Computed values

In2PdLa6 [P-62m, No. 189]
functional: r²SCAN+SOC
mean atomic volume: 32 Å³ per atom

Cu2Ca3O5(010) slab [Immm, No. 71], d_slab = 5.7 Å
functional: r²SCAN+D4
electron affinity: 3.6 eV

Pd4Te [Fdd2, No. 43]
functional: PBEsol
formation energy from the elements: -0.2 eV atom⁻¹

In2Pd7Ba3 [C2/m, No. 12]
functional: HSE06
remark: doubtful: it includes the strain energy of another functional's geometry
formation energy from the elements: -0.7 eV atom⁻¹

V2CrGaO6 [R3], Pb substituting for V (site 1 of 2), 1 in 8
functional: r²SCAN+rVV10
total spin moment ms of the cell: 1 μ_B
max. atomic spin moment ms: 2.451 μ_B

Cu
functional: LDA+SOC
DOS within ~0.4 eV of EF: 0.296 states/eV per atom

Pd12Rh2Co [C2/m, No. 12]
functional: HISS
remark: doubtful: the cells may be in different spin or electronic states, so their differences needn't come from the stated change
DOS within ~0.4 eV of EF: 0.442 states/eV per atom

GaPd2Mg [P4/mmm, No. 123], Li atom occupying a Ga lattice site (LiGa), 1/8 substitution
functional: PBEsol
substitutional energy: 0.1 eV